Calculated properties

Q: What does rev-vdW-DF2 give for the reaction RhCl(PF3)2* + Al(CH3)2* → Al(CH3)2Cl* + Rh(PF3)2* on Rh(111) (remark: this method puts whole depositions too far uphill)?
A: The ΔEr (each adsorbed species calculated separately) is 0.22 eV.

Q: What does RPBE give for interstitial F at the Σ5 (210)[001] symmetric tilt grain boundary in NiAl with the CsCl structure (one solute per 0.73 nm² of boundary area) (remark: not checked against measurements)?
A: The free-surface minus interface segregation energy per solute atom (Rice-Wang, negative = embrittling), with the solute at its as-cleaved surface site is -2.65 eV.